DFT results

crystal	space group	case	method	remark	result
Si substitutional at the Se site of freestanding single-layer 1T-SnSe₂	-	-	rev-vdW-DF2	a carrier spreads over the cell; the same atoms are lower as another defect; such values missed their lab check	ε(+/2+) − E_v -0.14 eV; E_c − ε(+/2+) 0.85 eV; Fermi-level position of the +2/+1 charge-state transition, with the vacuum level as zero -6.31 eV
Si₂Ti	Fddd, orthorhombic	isolated 1.24 nm thick (010) slab, shortest axis: a, longest axis: c, atomic layers: 18, termination: Si on both faces (cut 0.72 Å above the next Ti layer), top-face adsorbate: ordered Cl, coverage: 4.9 atoms/nm²	r2SCAN	this method missed its lab check on elements' work functions	WF (avg. of top and bottom faces) 4.78 eV
α-cristobalite SiO2(101) with 4.9 single silanols per nm²	-	band of the antisymmetric deformation of CH3 bonded to Mo (2 modes per cell) at the reacting site after the step O-MoCl4* + AlMe3 → O-MoMeCl3* + AlMe2Cl (earlier: MoCl5 binds at O-H and loses Cl as HCl), 1.6 nm² cell	r2SCAN+rVV10	such values missed their lab check in r2SCAN+rVV10; the product may have lower forms	min. harmonic freq. in the band 1384 1/cm; max. harmonic freq. in the band 1412 1/cm
GaN	-	substitutional P on the N site next to substitutional P on the N site, charge +1, spin 1/2, about Cs symmetry, nucleus: Ga with 3 N at 1.92 Å and 1 P at 2.29 Å, 2.29 Å from the atom with the most spin, mean of 2 alike	PBEsol on HSE06 geometries	this charge is never the stable one; the isotropic part lacks core polarization	A_iso(⁶⁹Ga) 57.3 MHz; Ga-69 dipolar hyperfine constant A_dip (A∥ = A_iso + 2A_dip) 20.7 MHz